Simulation summary

(100) orthorhombic tungsten diphosphide surface, 9.5 Å thick film / rev-vdW-DF2 / DOS within ~0.2 eV of EF 0.605 states/eV per atom
(112̄0) trigonal RuRh₃Co₂ surface in No. 156, 7.9 Å thick film / r2SCAN / DOS within ~0.2 eV of EF 1.207 states/eV per atom / spin polarisation of the electronic states near the Fermi level -6.45 % / largest atomic spin magnetic moment 2.196 μ_B
(010) orthorhombic HfIn₂ surface in No. 65, 6.7 Å thick film / r²SCAN+SOC (remark: doubtful) / DOS within ~0.2 eV of EF 0.472 states/eV per atom
(001) monoclinic Hf₃AuGa₃ surface in No. 12, 12.5 Å thick film / r2SCAN / DOS within ~0.2 eV of EF 0.716 states/eV per atom